We ran PBEsol on HfPtNiZn in F-43m and found that its density of states within about 0.2 eV of the Fermi level is 0.563 states/eV per atom and its mean Fermi velocity is 5.306 10⁵ m/s. When Zr3TaC2N2 in R-3m (+3% biaxial strain in the (0001) plane, other dimensions held) is calculated with PBEsol, the lowest optical phonon at the zone centre (negative if imaginary) is 103.4 cm⁻¹.